First-principles data

Task: estimate the r2SCAN+rVV10//rev-vdW-DF2 result for the reaction MoO2Br2* + SiH3* → MoO2Br* + SiH3Br* on Si-terminated hexagonal MoSi2(10-11) (remark: this method puts whole depositions too far uphill).
Answer: ΔE of reaction with adsorbates at infinite separation 0.80 eV

Q: What does rev-vdW-DF2//r2SCAN+rVV10 give for the reaction RuO2(μ-O)2* + H2 → (RuO2(μ-O)2·H2)* (with its H-H bond parted) on amorphous Si3N4 with 4.3 NH2 and 4.3 NH per nm², carrying the product of RuO4 → RuO4* (with new covalent bonds) (slab cell with a surface area of 1.16 nm²) (remark: not checked against measurements; its edge-sharing tetrahedra may be unusually reactive; one patch of a glass that a learned potential made; the precursor's own reaction is doubtful; the slab has a lower form)?
A: The adsorbed-product state energy with respect to the isolated reactants is -2.00 eV.

Q: What does optB88-vdW//rev-vdW-DF2 give for the splitting of adsorbed C2 into 2 adsorbed carbon atoms on the aluminum-terminated (110) face of Al3Ti (remark: not checked against measurements)?
A: The ΔE of reaction with adsorbates at infinite separation is 0.61 eV.

Q: What does rev-vdW-DF2 on r2SCAN+rVV10 geometries give for the reaction Ta-O + NH3 → Ta-NH2 + H-O of one molecule with one Ta-O bond in amorphous-phase Ta2O5 (at a typical 2.13 Å bond making Ta–O–Ta angles of 98° and 147°, target Ta bonded to 6 O, leaving O to 3 Ta) (remark: the same calculation in r2SCAN+rVV10 missed its lab check on reaction energies; a learned potential made the glass; other bonds change too; the search is unsure in glasses with a metal; the attacked bond doesn't fully break)?
A: The net reaction energy E_rxn (reference: molecule in vacuum and empty glass matrix, negative values favorable) is 1.26 eV.

Task: estimate the rev-vdW-DF2//r2SCAN+rVV10 result for the reaction MoO2Cl2 → MoOCl2* + O* at a full inhibitor layer of 3-hexyne (bound by hexyne → C6H9* + H*; 2.6 per nm²) on clean (001) surface of C54-type TiSi2 (slab cell with a surface area of 1.57 nm²) (remark: not checked against measurements; the slab has a lower form).
Answer: adsorbed-product state energy with respect to the isolated reactants -1.89 eV

Task: estimate the rev-vdW-DF2 on r2SCAN+rVV10 geometries result for the reaction B-O + HF → B-F + H-O of one molecule with one B-O bond in B/P co-doped amorphous silica (3 B and 2 P per 14 Si, Si28B6P4O75 supercell) (one typical scissile bond of 1.36 Å, first coordination shell of the attacked B: 3 O, of the leaving O: 1 B and 1 Si subtending 127°) (remark: the same calculation in r2SCAN+rVV10 missed its lab check on reaction energies; the glass is a bond-switching model; the attacked bond doesn't fully break).
Answer: net reaction energy E_rxn (reference: molecule in vacuum and empty glass matrix, negative values favorable) -0.27 eV

Task: estimate the r2SCAN+rVV10//rev-vdW-DF2 result for the bond scission of adsorbed MoO(C6H6) that gives Mo(C6H6)* and O* on molybdenum (110) (remark: this method puts whole depositions too far uphill).
Answer: ΔE of reaction with adsorbates at infinite separation -0.14 eV

Task: estimate the r2SCAN+rVV10 result for the reaction O-H* + RuCp2 → O-Ru(C5H5)* + CpH (RuCp2 = bis(cyclopentadienyl)ruthenium) on amorphous TiO2 surface bearing 4.1 OH groups per nm² (slab cell with a surface area of 1.46 nm²) (remark: not checked against measurements; one patch of a glass that a learned potential made).
Answer: adsorbed-product state energy with respect to the isolated reactants 0.45 eV, ΔE, separated reactants → separated products 0.92 eV and desorption energy of the gaseous by-product 0.48 eV